First-principles data

Q: What does PBE+D3(BJ) give for P2S3 (space group #62)?
A: The volume is 19.3 Å³ per atom.